{"formula": "α-cristobalite SiO₂(101) with a single-silanol density of 4.9 nm⁻²", "case": "reaction O-GeMe3* + H → O-GeMe2* + CH4 (ligand's removal by a hydrogen atom; following O-H* + GeMe4 → O-GeMe3* + CH4; the grafted Ge is bonded to one O of the surface), 1.63 nm² cell", "xc": "r2SCAN+rVV10", "E_HOMO − E_vac of the slab after the reaction step with any gaseous product removed [eV]": -5.33, "lowest unoccupied eigenvalue of the final-state slab (E_vac = 0, any gas-phase product removed) [eV]": -3.37, "μ_after − μ_before for the surface in this step (per cell, outward component, without any gaseous product) [e Å]": -0.08}